monoclinic Ti₃NbSi₈ (Cm); r²SCAN; Nb–neighbour distance averaged over the 10 closest atoms 2.689 Å; Ti–neighbour distance averaged over the 10 closest atoms 2.661 Å